Simulation summary

sillenite-type bismuth silicon oxide (100) on monoclinic HZO(001) [ferroelectric hafnia (100)] was studied in r2SCAN+rVV10, where its W_sep equals 1.43 J/m^2, its minimum interfacial distance equals 2.04 Å and its dipole potential step across the interface equals -1.51 eV. Within r2SCAN+rVV10, tetragonal copper indium sulfide (110) on cubic lanthanum nitride (100) is found to have a W_sep of 1.08 J/m^2, a minimum interfacial distance of 1.92 Å and a dipole potential step across the interface of 2.62 eV. Within r2SCAN+rVV10, cubic silver bromide (100) on cubic zinc selenide (100) is found to have a W_sep of 0.704 J/m^2, a minimum interfacial distance of 2.70 Å and a dipole potential step across the interface of -0.642 eV. hexagonal molybdenum monocarbide (112̄0) on hexagonal gallium nitride (112̄0) was studied in r2SCAN+rVV10 (remark: this method failed a lab check: work of separation), where its W_sep equals 2.67 J/m^2. Within r2SCAN+rVV10, cubic sodium bromide (110) on cubic cadmium sulfide (110), fit 2 is found to have a W_sep of 0.688 J/m^2, a minimum interfacial distance of 2.77 Å and a dipole potential step across the interface of -0.812 eV. cubic sodium bromide (100) on cubic cesium lead chloride (100) was studied in r2SCAN+rVV10, where its W_sep equals 0.340 J/m^2, its minimum interfacial distance equals 2.98 Å and its dipole potential step across the interface equals 0.205 eV. P63/mmc Nb2GaC(0001) on P63mc AlN(11-20), fit 3 was studied in r2SCAN+rVV10 (remark: this method failed a lab check: work of separation), where its W_sep equals 2.86 J/m^2. Within r2SCAN+rVV10, face-centered cubic thorium(100) on orthorhombic titanium monosilicide (210) is found to have a W_sep of 2.45 J/m^2, a minimum interfacial distance of 2.84 Å and a contact potential Vc of -0.796 eV. F-43m CdS(110) on I-42d CuInSe2(101), fit 2 was studied in r2SCAN+rVV10, where its W_sep equals 0.502 J/m^2, its minimum interfacial distance equals 2.18 Å and its dipole potential step across the interface equals 0.0812 eV. titanium dioxide (101) [I4₁/amd] on monoclinic copper germanium sulfide (010) was studied in r2SCAN+rVV10, where its W_sep equals 0.935 J/m^2, its minimum interfacial distance equals 1.84 Å and its dipole potential step across the interface equals -0.0491 eV. tetragonal strontium hydride chloride (001) on cubic barium stannate (110), fit 3 was studied in r2SCAN+rVV10, where its W_sep equals 0.628 J/m^2, its minimum interfacial distance equals 2.60 Å and its dipole potential step across the interface equals 0.944 eV. cubic zinc sulfide (110) on orthorhombic calcium stannate (100), fit 2 was studied in r2SCAN+rVV10, where its W_sep equals 1.24 J/m^2, its minimum interfacial distance equals 2.01 Å and its dipole potential step across the interface equals 0.823 eV. cubic cadmium selenide (110) on cubic lead selenide (110), fit 3 was studied in r2SCAN+rVV10, where its W_sep equals 0.412 J/m^2, its minimum interfacial distance equals 2.69 Å and its dipole potential step across the interface equals 0.503 eV. cubic zinc selenide (110) on cubic barium stannate (110) was studied in r2SCAN+rVV10, where its W_sep equals 1.18 J/m^2, its minimum interfacial distance equals 1.99 Å and its dipole potential step across the interface equals 1.32 eV. rhombohedral alumina(011̄2) on cubic cadmium telluride (110) was studied in r2SCAN+rVV10, where its W_sep equals 0.551 J/m^2, its minimum interfacial distance equals 2.35 Å and its dipole potential step across the interface equals -0.342 eV. Within r2SCAN+rVV10, CsCl-type TiTc(100) on cubic hafnium nitride (100) is found to have a W_sep of 6.13 J/m^2, a minimum interfacial distance of 2.14 Å and a contact potential Vc of 1.87 eV.